DFT results

We ran GGA-PBEsol on scandium indium sulfide (ScInS2) (space group No. 164) and found that its lowest optical phonon at the zone centre (negative if imaginary) is 36.57 cm⁻¹.

We ran HSE on Ga3In3NP4As (space group No. 1) ((010)-plane biaxial strain: +1.5%) and found that its calculated band gap is 0.86 eV.

When Ag6CdGa intermetallic (space group No. 123) (in the Ag6ZnGa lattice) is calculated with HSE, the density of states within about 0.2 eV of the Fermi level is 0.279 states/eV per atom.

We ran GFN1-xTB (tight binding) on Ti3N (space group P6322) and found that its elastic constant C44 is 70.74 GPa, its Poisson's ratio (Hill average) is 0.336, its longitudinal speed of sound in a polycrystal is 7.606 km/s, its transverse speed of sound in a polycrystal is 3.778 km/s and its elastic Debye temperature is 527.5 K.

When pentafluorophenylsilver (AgC6F5) (space group No. 63) is calculated with r²SCAN, the calculated band gap is 3.23 eV.

When magnesium molybdenum nitride (Mg3MoN3) (space group No. 63) ((001)-plane biaxial strain: +0.8%) is calculated with PET-OMAD-S (machine-learned potential) (remark: doubtful: it relaxed to a cell whose proportions differ from the given one's by over 8%), the energy relative to the unstrained cell is -1.279 meV/atom and the mean in-plane stress, positive in tension is 1.809 GPa.

When tetragonal platinum(II) sulfide is calculated with GGA-PBEsol, the lowest optical phonon at the zone centre (negative if imaginary) is 107.5 cm⁻¹.

We ran rSCAN on RuCo2Ni intermetallic (space group No. 8) (applied [100]–[010] shear of +2.25%) and found that its density of states within about 0.2 eV of the Fermi level is 1.044 states/eV per atom, its mean Fermi velocity is 2.815 10⁵ m/s, its spin polarisation near the Fermi level is -35.01 % and its largest spin moment on one atom is 1.918 μB.

We ran r²SCAN on Cu2GeSSe2 (space group No. 36) (applied [100]–[010] shear of +2.25%) and found that its calculated smallest direct gap is 0.296 eV.

We ran GGA-PBEsol on gallium aluminum phosphide (GaAl6P7) (space group No. 160) and found that its hole mass (harmonic mean over directions) is 0.348 m_e.

We ran HSE on francium nickel hydride (Fr2NiH4) (space group No. 139) (at a pressure of 1.5 GPa) and found that its calculated band gap is 2.56 eV.

When NiAlSn intermetallic (space group No. 216) (in the NiAlGe lattice) is calculated with r²SCAN, the net magnetic moment is 0.00 μB per atom.